With PET-MAD-S 1.6 (machine-learned potential), we obtain for Zn2ZrO4 (Fd-3m) a polycrystalline P-wave velocity of 6.378 km/s, a polycrystalline transverse sound velocity of 2.992 km/s and a Debye temperature derived from elastic moduli of 442.4 K. Calculations on In<sub>5</sub>Ga<sub>2</sub>N<sub>5</sub>As<sub>2</sub> (R3m, rhombohedral) (3 GPa) with r2SCAN meta-GGA yield a density of states within about 0.4 eV of the Fermi energy of 0.095 states/eV per atom.